Calculated properties

Crystal & Symmetry & System & Functional & Result \\
\hline
monoclinic Ag$_2$ZnGeTe$_4$ & Pc, No. 7 & - & HSE & calculated band-gap energy 1.0 eV \\
tetragonal Rb$_4$K$_4$Pt & I4/m, No. 87 & (100) slab & r²SCAN & surface energy per unit area 0.1 J m⁻² \\
tetragonal Pt$_2$SeS & P$\bar{4}$m2, No. 115 & - & r²SCAN & shear modulus of elasticity 30 GPa; Young's modulus of elasticity 82 GPa \\
tetragonal CoVO$_4$ & P4$_3$, No. 78 & - & r2SCAN+U & volume 9 Å³/atom \\
Cs4MgBi2 & I4/mcm & - & r²SCAN & bulk modulus B 9 GPa \\
triclinic TlNbI$_3$BrCl$_2$ & P1, No. 1 & (211) slab & r2SCAN+rVV10 & surface energy per unit area 0.1 J m⁻² \\
monoclinic Ta$_2$W$_3$Si$_{10}$ & C2/m, No. 12 & (001) slab & r²SCAN & surface energy per unit area 2.3 J m⁻² \\
trigonal SiSeS & P3$_2$21, No. 154 & - & r2SCAN with the gap of HSE06, with independent particles & thin-film extinction coefficient (k) at λ = 193 nm 1.12; n$_{film}$(193 nm) 2.28 \\
monoclinic AgNbO$_3$ & C2/m, No. 12 & - & r²SCAN & E$_{form}$ -2.1 eV atom⁻¹ \\
rhombohedral Mg$_7$Ge$_2$Bi$_2$ & R$\bar{3}$m, No. 166 & - & HSE & volume 24 Å³/atom \\
monoclinic NdTaO$_4$ & P2/c, No. 13 & - & r2SCAN+rVV10 & density 8.21 g/cm^3; decomposition energy (negative if stable) -69 meV/atom \\
monoclinic Zr$_2$OS$_3$ & P2$_1$/m, No. 11 & - & HSE & HSE06 minimum same-k energy spacing from the lowest conduction band to the next near the conduction band minimum (up to 5 eV) 0.00 eV; limited conduction-band DOS effective mass from HSE06 1.11 m_0 \\